Sr<sub>2</sub>AuAs in Fm-3m by MS0 -> calculated electronic band gap 0.64 eV